DFT results

With r²SCAN+rVV10, we obtain for K3Tb2DySe6 (space group C2/m, No. 12) a Dy–Se nearest-neighbor distance of 2.87 angstrom, a Tb–Se nearest-neighbor distance of 2.88 angstrom and a K–Se nearest-neighbor distance of 3.26 angstrom.
Calculations on CaCu2Si2 (space group I4/mmm, No. 139) with r²SCAN yield a shortest Si–Si distance of 2.37 angstrom, a Cu–Si nearest-neighbor distance of 2.39 angstrom and a Ca–Si nearest-neighbor distance of 3.10 angstrom.